Simulation summary

crystal & symmetry & system & theory & result \\
\hline
Cu & Fm3̄m & Cu-site Te at the energy barrier top for 1/6[112̄] shear on (111) & r²SCAN & net atomic charge of Te from Bader analysis, site nearest the fault plane -0.15 e; nearest-neighbour distance of Te at the site closest to the fault plane 2.59 Å; net atomic charge of Te from Bader analysis, far from the fault -0.15 e; dNN(Te) far from the fault 2.618 Å; relaxation volume at a bulk-like site far from the fault plane 13.4 Å³ \\
CSi & P6₃mc & Te_Si at the (4,4) quadruple Shockley stacking fault (4SSF) on (0001), 4H stacking, Zhdanov indices ordered towards the Si face, total charge 0 e & r2SCAN (VASP) & net atomic charge of Te from Bader analysis, site nearest the fault plane 1.2 e; d_min(Te–C) at the site closest to the fault plane 2.085 Å; distance of the Te atom from its nominal position when occupying the site nearest the fault plane 0.35 Å; net atomic charge of Te from Bader analysis, far from the fault 1.1 e; minimum Te–C distance far from the fault plane 2.095 Å; off-center displacement of Te far from the fault 0.36 Å \\
InP & F-43m & Te on P's site at the intrinsic stacking fault on (111), charge +1 & r2SCAN (VASP) & net atomic charge of Te from Bader analysis, site nearest the fault plane -0.6 e; d_min(Te–In) at the site closest to the fault plane 2.868 Å; distance of the Te atom from its nominal position when occupying the site nearest the fault plane 0.01 Å; net atomic charge of Te from Bader analysis, far from the fault -0.6 e; minimum Te–In distance far from the fault plane 2.866 Å; off-center displacement of Te far from the fault 0.00 Å \\
Nb & Im3̄m & Nb-site Te at the energy barrier top for 1/2[11̄1] shear on (110) & r²SCAN & net atomic charge of Te from Bader analysis, site nearest the fault plane -1.11 e; nearest-neighbour distance of Te at the site closest to the fault plane 2.847 Å; net atomic charge of Te from Bader analysis, far from the fault -1.09 e; dNN(Te) far from the fault 2.921 Å; relaxation volume at a bulk-like site far from the fault plane 2.6 Å³ \\
zinc oxide ZnO & P6₃mc & tellurium on the oxygen site at the (101̄0) inversion domain boundary (IDB*), q = 0 & r²SCAN & net atomic charge of Te from Bader analysis, site nearest the fault plane -0.68 e; nearest-neighbour distance of Te at the site closest to the fault plane 2.46 Å; net atomic charge of Te from Bader analysis, far from the fault -0.65 e; dNN(Te) far from the fault 2.468 Å; relaxation volume at a bulk-like site far from the fault plane 21.0 Å³ \\
Si & Fd3̄m & Te_Si at the (111) extrinsic stacking fault, q = 0 & r2SCAN (VASP) & net atomic charge of Te from Bader analysis, site nearest the fault plane -0.5 e; d_min(Te–Si) at the site closest to the fault plane 2.627 Å; distance of the Te atom from its nominal position when occupying the site nearest the fault plane 0.04 Å; net atomic charge of Te from Bader analysis, far from the fault -0.5 e; minimum Te–Si distance far from the fault plane 2.654 Å; off-center displacement of Te far from the fault 0.00 Å \\
Ge & Fd3̄m & Te_Ge at the (111) extrinsic stacking fault, q = 0 & r2SCAN (VASP) & net atomic charge of Te from Bader analysis, site nearest the fault plane -0.2 e; d_min(Te–Ge) at the site closest to the fault plane 2.677 Å; distance of the Te atom from its nominal position when occupying the site nearest the fault plane 0.20 Å; net atomic charge of Te from Bader analysis, far from the fault -0.2 e; minimum Te–Ge distance far from the fault plane 2.749 Å; off-center displacement of Te far from the fault 0.01 Å \\
Ir & Fm3̄m & Ir-site Te at the energy barrier top for 1/6[112̄] shear on (111) & r²SCAN & net atomic charge of Te from Bader analysis, site nearest the fault plane 0.70 e; nearest-neighbour distance of Te at the site closest to the fault plane 2.702 Å; net atomic charge of Te from Bader analysis, far from the fault 0.72 e; dNN(Te) far from the fault 2.756 Å; relaxation volume at a bulk-like site far from the fault plane 5.8 Å³ \\